Calculated properties

the reaction AlH2(Me-amd)* → AlH2* + Me-amd* on Cu(111), Me-amd: N,N'-dimethylacetamidinate by rev-vdW-DF2 (remark: this method missed its lab check; DFT didn't follow the whole path; a reactant or product has no intact minimum) => apparent activation energy relative to the gas-phase reactant -0.54 eV
OH-terminated amorphous SiO2 (4.1 OH/nm²), reaction O-H* + O-Co(C5H5)* → (O)2Co* + CpH (later ligand exchange; following O-H* + CoCp2 → O-Co(C5H5)* + CpH; the grafted Co is bonded to one O and one OH of the surface), surface cell area 1.45 nm² by RPBE//r²SCAN+rVV10 (remark: not checked against measurements; one patch of a glass that a learned potential made) => overall reaction energy, products separated 1.07 eV, E_rxn, adsorbed final state, no desorption 0.76 eV, E_des (product) 0.30 eV
pristine Mo(110), reaction Ru(EtCp)(NC4H4) → Ru(EtCp)* + NC4H4* (Ru(EtCp)(NC4H4) = (ethylcyclopentadienyl)(pyrrolyl)ruthenium), 1.12 nm² surface unit cell by optB88-vdW//r²SCAN+rVV10 (remark: r2SCAN+rVV10 missed its lab check on barriers; a higher saddle may lie on the way; the adsorbed molecule has a nearly broken bond) => E_a from the adsorbed state 0.23 eV
reaction Co(iPr-amd)2(g) + 2 SiH3N(CH3)2(g) → CoSi2(s) + 2 HN(CH3)2(g) + 2 CH3CCH(g) + 4 CH3CN(g) + C2H4(g) + 7 H2(g), iPr-amd: N,N'-diisopropylacetamidinate by RPBE//rev-vdW-DF2 (remark: this method missed its lab check, putting depositions too far uphill) => reaction energy without zero-point or thermal corrections 6.74 eV, Δ_rG at 200 °C, p_i = 1 bar for every gas -3.94 eV, Δ_rG at 300 °C, p_i = 1 bar for every gas -5.83 eV, Δ_rG at 400 °C, p_i = 1 bar for every gas -7.72 eV
the (11-25) twin boundary in WC-type TaN by r²SCAN (remark: not checked against measurements) => work of separation from the relaxed surface energies of the pristine crystal 4.60 J/m^2, single-crystal cleavage work parallel to the boundary planes 7.61 J/m^2
dissociative electron ionisation of an isolated TiF molecule into Ti⁺, neutral F and 2 outgoing electrons by B2GP-PLYP-D3(BJ)//ωB97X-D3(BJ) (remark: not checked against measurements) => 0 K thermochemical limit for the reaction 12.52 eV
process GeHF(g) + e⁻ → GeF(g) + H⁺(g) + 2e⁻ by r²SCAN-D4//ωB97X-D3(BJ) (remark: not checked against measurements) => 0 K thermochemical limit for the reaction 16.36 eV
H/Si(001)-(2×1) surface, reaction Ga(CH3)3(g) + H* → Ga(CH3)2* + CH4(g) (exchange with a surface group; the two bonds swap partners) at a surface Si atom, 2.36 nm² surface cell by HSE06-D3(BJ)//r²SCAN+rVV10 (remark: its k-points omit Γ, so the gap may be too wide) => calculated electronic gap of the thin slab model with its surface states prior to the reaction step 2.41 eV, energy of the slab's highest occupied state with respect to vacuum prior to reaction -5.63 eV, vacuum-referenced LUMO level of the slab prior to the reaction -3.22 eV, calculated electronic gap of the thin slab model with its surface states in the TS structure 2.40 eV, calculated HOMO–LUMO gap of the thin slab after reaction (including surface states, any gaseous by-product removed) 2.40 eV, highest occupied orbital energy E_HOMO of the reacted slab (vacuum level at zero, any gaseous product desorbed) -5.49 eV